formula & system & theory & remark & result \\
\hline
an isolated pair of neutral I and Bi atoms & lowest electronic state found, relative to the separate atoms & scalar-relativistic ωB97M-V & not checked against measurements; lacks spin-orbit coupling, which matters here & energy relative to the separated atoms at R = 2 Å 5.980 eV; energy relative to the separated atoms at R = 2.2 Å 1.044 eV; energy relative to the separated atoms at R = 2.4 Å -1.211 eV; energy relative to the separated atoms at R = 2.6 Å -2.073 eV \\
Mg + Sr system (two neutral atoms in free space) & lowest potential curve found, separated-atom asymptote set to zero & scalar-relativistic LDA & not checked against measurements & energy relative to the separated atoms at R = 1.1 Å 68.52 eV; energy relative to the separated atoms at R = 1.2 Å 48.62 eV; energy relative to the separated atoms at R = 1.3 Å 34.37 eV; energy relative to the separated atoms at R = 1.4 Å 24.49 eV; energy relative to the separated atoms at R = 1.5 Å 17.71 eV; energy relative to the separated atoms at R = 1.6 Å 13.08 eV \\
Zn + W system (two neutral atoms in free space) & lowest potential curve found, separated-atom asymptote set to zero & scalar-relativistic PBE0 & not checked against measurements & energy relative to the separated atoms at R = 0.8 Å 435.5 eV; energy relative to the separated atoms at R = 0.9 Å 260.8 eV \\
Mg + Rh system (two neutral atoms in free space) & lowest potential curve found, separated-atom asymptote set to zero & scalar-relativistic r2SCAN & not checked against measurements & energy relative to the separated atoms at R = 1.8 Å 1.012 eV; energy relative to the separated atoms at R = 2 Å -0.725 eV; energy relative to the separated atoms at R = 2.2 Å -1.330 eV \\
Sc + Pt system (two neutral atoms in free space) & lowest potential curve found, separated-atom asymptote set to zero & scalar-relativistic LDA & not checked against measurements & energy relative to the separated atoms at R = 0.3 Å 9230.6 eV; energy relative to the separated atoms at R = 0.35 Å 6181.7 eV; energy relative to the separated atoms at R = 0.4 Å 4241.9 eV; energy relative to the separated atoms at R = 0.45 Å 2981.4 eV; energy relative to the separated atoms at R = 0.5 Å 2151.7 eV; energy relative to the separated atoms at R = 0.6 Å 1193.1 eV \\
Sb + Os system (two neutral atoms in free space) & lowest potential curve found, separated-atom asymptote set to zero & scalar-relativistic MP2 & not checked against measurements & energy relative to the separated atoms at R = 0.45 Å 5848.1 eV; energy relative to the separated atoms at R = 1 Å 302.8 eV \\
an isolated pair of neutral Cl and Cu atoms & lowest electronic state found, relative to the separate atoms & scalar-relativistic LDA & not checked against measurements & energy relative to the separated atoms at R = 1.8 Å -4.050 eV \\
C + Hg system (two neutral atoms in free space) & lowest potential curve found, separated-atom asymptote set to zero & scalar-relativistic r2SCAN & not checked against measurements & energy relative to the separated atoms at R = 0.2 Å 7572.3 eV; energy relative to the separated atoms at R = 0.25 Å 4687.2 eV; energy relative to the separated atoms at R = 0.3 Å 3073.5 eV; energy relative to the separated atoms at R = 0.35 Å 2077.6 eV; energy relative to the separated atoms at R = 0.4 Å 1450.4 eV; energy relative to the separated atoms at R = 0.45 Å 1045.3 eV \\
Al + Ni system (two neutral atoms in free space) & lowest potential curve found, separated-atom asymptote set to zero & scalar-relativistic PBE0 & not checked against measurements & energy relative to the separated atoms at R = 1.1 Å 31.37 eV; energy relative to the separated atoms at R = 1.2 Å 19.12 eV; energy relative to the separated atoms at R = 1.3 Å 11.54 eV; energy relative to the separated atoms at R = 1.4 Å 6.696 eV; energy relative to the separated atoms at R = 1.5 Å 3.539 eV; energy relative to the separated atoms at R = 1.6 Å 1.477 eV \\
Cu + Zr system (two neutral atoms in free space) & lowest potential curve found, separated-atom asymptote set to zero & scalar-relativistic LDA & not checked against measurements & energy relative to the separated atoms at R = 1.2 Å 42.32 eV; energy relative to the separated atoms at R = 1.3 Å 25.57 eV; energy relative to the separated atoms at R = 1.4 Å 15.09 eV; energy relative to the separated atoms at R = 1.5 Å 8.523 eV; energy relative to the separated atoms at R = 1.6 Å 4.392 eV; energy relative to the separated atoms at R = 1.8 Å 0.007 eV \\
Cl + Bi system (two neutral atoms in free space) & lowest potential curve found, separated-atom asymptote set to zero & scalar-relativistic MP2 & not checked against measurements; lacks spin-orbit coupling, which matters here & energy relative to the separated atoms at R = 1.6 Å 13.94 eV; energy relative to the separated atoms at R = 1.8 Å 3.810 eV; energy relative to the separated atoms at R = 2 Å -0.682 eV; energy relative to the separated atoms at R = 2.2 Å -2.445 eV \\
O + Cr system (two neutral atoms in free space) & lowest potential curve found, separated-atom asymptote set to zero & scalar-relativistic CCSD(T) & not checked against measurements & energy relative to the separated atoms at R = 0.125 Å 9512.5 eV; energy relative to the separated atoms at R = 0.15 Å 6931.6 eV; energy relative to the separated atoms at R = 0.2 Å 3974.5 eV; energy relative to the separated atoms at R = 0.25 Å 2458.8 eV; energy relative to the separated atoms at R = 0.3 Å 1624.0 eV; energy relative to the separated atoms at R = 0.35 Å 1132.4 eV \\
an isolated pair of neutral Pd and Pb atoms & lowest electronic state found, relative to the separate atoms & scalar-relativistic PBE0 & not checked against measurements; lacks spin-orbit coupling, which matters here & energy relative to the separated atoms at R = 1.2 Å 134.1 eV; energy relative to the separated atoms at R = 1.3 Å 87.11 eV; energy relative to the separated atoms at R = 1.4 Å 56.15 eV; energy relative to the separated atoms at R = 1.5 Å 35.63 eV; energy relative to the separated atoms at R = 1.6 Å 22.11 eV; energy relative to the separated atoms at R = 1.8 Å 7.155 eV \\
C + Na system (two neutral atoms in free space) & lowest potential curve found, separated-atom asymptote set to zero & scalar-relativistic ωB97M-V & not checked against measurements & energy relative to the separated atoms at R = 0.3 Å 740.1 eV; energy relative to the separated atoms at R = 0.35 Å 524.6 eV; energy relative to the separated atoms at R = 0.4 Å 375.8 eV; energy relative to the separated atoms at R = 0.45 Å 272.1 eV; energy relative to the separated atoms at R = 0.5 Å 199.6 eV; energy relative to the separated atoms at R = 0.6 Å 111.7 eV \\
an isolated pair of neutral B and Hg atoms & lowest electronic state found, relative to the separate atoms & scalar-relativistic ωB97M-V & not checked against measurements & energy relative to the separated atoms at R = 0.2 Å 6351.5 eV; energy relative to the separated atoms at R = 0.25 Å 3927.2 eV; energy relative to the separated atoms at R = 0.3 Å 2586.9 eV; energy relative to the separated atoms at R = 0.35 Å 1759.0 eV; energy relative to the separated atoms at R = 0.4 Å 1230.3 eV; energy relative to the separated atoms at R = 0.45 Å 886.4 eV \\
Mg + Se system (two neutral atoms in free space) & lowest potential curve found, separated-atom asymptote set to zero & scalar-relativistic CCSD(T) & not checked against measurements & energy relative to the separated atoms at R = 0.5 Å 831.5 eV; energy relative to the separated atoms at R = 0.6 Å 486.3 eV; energy relative to the separated atoms at R = 0.7 Å 282.8 eV; energy relative to the separated atoms at R = 0.8 Å 168.3 eV; energy relative to the separated atoms at R = 0.9 Å 104.6 eV; energy relative to the separated atoms at R = 1 Å 67.92 eV \\
Ti + Y system (two neutral atoms in free space) & lowest potential curve found, separated-atom asymptote set to zero & scalar-relativistic PBE0 & not checked against measurements & energy relative to the separated atoms at R = 1.2 Å 50.08 eV; energy relative to the separated atoms at R = 1.3 Å 31.87 eV; energy relative to the separated atoms at R = 1.4 Å 19.97 eV; energy relative to the separated atoms at R = 1.5 Å 12.05 eV; energy relative to the separated atoms at R = 1.6 Å 6.875 eV; energy relative to the separated atoms at R = 1.8 Å 1.704 eV \\
Si + Ba system (two neutral atoms in free space) & lowest potential curve found, separated-atom asymptote set to zero & scalar-relativistic PBE0 & not checked against measurements & energy relative to the separated atoms at R = 0.6 Å 836.9 eV; energy relative to the separated atoms at R = 0.7 Å 507.1 eV; energy relative to the separated atoms at R = 0.8 Å 320.7 eV; energy relative to the separated atoms at R = 0.9 Å 214.9 eV; energy relative to the separated atoms at R = 1 Å 150.3 eV; energy relative to the separated atoms at R = 1.1 Å 106.6 eV \\
Ar + Nb system (two neutral atoms in free space) & lowest potential curve found, separated-atom asymptote set to zero & scalar-relativistic LDA & not checked against measurements & energy relative to the separated atoms at R = 2 Å 1.435 eV; energy relative to the separated atoms at R = 2.2 Å 0.225 eV; energy relative to the separated atoms at R = 2.4 Å -0.176 eV; energy relative to the separated atoms at R = 2.6 Å -0.248 eV; energy relative to the separated atoms at R = 2.8 Å -0.216 eV \\
an isolated pair of neutral N and Na atoms & lowest electronic state found, relative to the separate atoms & scalar-relativistic CCSD(T) & not checked against measurements & energy relative to the separated atoms at R = 0.3 Å 845.9 eV; energy relative to the separated atoms at R = 0.35 Å 592.4 eV; energy relative to the separated atoms at R = 0.4 Å 421.0 eV; energy relative to the separated atoms at R = 0.45 Å 303.7 eV; energy relative to the separated atoms at R = 0.5 Å 222.2 eV; energy relative to the separated atoms at R = 0.6 Å 124.0 eV \\
an isolated pair of neutral Ne and Cr atoms & lowest electronic state found, relative to the separate atoms & scalar-relativistic r2SCAN & not checked against measurements & energy relative to the separated atoms at R = 0.4 Å 1014.2 eV; energy relative to the separated atoms at R = 0.45 Å 713.7 eV; energy relative to the separated atoms at R = 0.5 Å 510.6 eV; energy relative to the separated atoms at R = 0.6 Å 278.3 eV; energy relative to the separated atoms at R = 0.7 Å 165.6 eV; energy relative to the separated atoms at R = 0.8 Å 106.5 eV \\
isolated neutral Be–Be diatomic system & lowest potential curve found, separated-atom asymptote set to zero & scalar-relativistic Hartree-Fock & not checked against measurements & energy relative to the separated atoms at R = 0.6 Å 43.26 eV; energy relative to the separated atoms at R = 0.7 Å 29.62 eV; energy relative to the separated atoms at R = 0.8 Å 21.54 eV; energy relative to the separated atoms at R = 0.9 Å 16.15 eV; energy relative to the separated atoms at R = 1 Å 12.17 eV; energy relative to the separated atoms at R = 1.1 Å 9.109 eV \\
Ru + Cs system (two neutral atoms in free space) & lowest potential curve found, separated-atom asymptote set to zero & scalar-relativistic LDA & not checked against measurements & energy relative to the separated atoms at R = 2.4 Å -2.047 eV \\
Cl + Ge system (two neutral atoms in free space) & lowest potential curve found, separated-atom asymptote set to zero & scalar-relativistic CCSD(T) & not checked against measurements & energy relative to the separated atoms at R = 1.5 Å 6.284 eV; energy relative to the separated atoms at R = 1.6 Å 2.142 eV; energy relative to the separated atoms at R = 1.8 Å -2.135 eV; energy relative to the separated atoms at R = 2 Å -3.630 eV \\